Task: estimate the r2SCAN+U result for MnSnGeO6 (P312, trigonal).
Answer: largest atomic moment 2.56 μB, magnetisation 0.00 T and lead of parallel spins over the best other order -3 meV per magnetic atom